Calculated properties

[r2SCAN meta-GGA] Li2BaGeTe4 [I-42m, tetragonal]: volume = 32.5 Å³/atom
[r2SCAN meta-GGA] Zn2As2O7 (110) [C2/m, monoclinic]: ionization energy = 8.08 eV
[r2SCAN meta-GGA] Nb3Te [Pm-3n, cubic]: energy of formation = -0.23 eV/atom
[r2SCAN meta-GGA] LaHTe (11-22) [P-6m2, hexagonal]: surface energy = 0.79 J/m2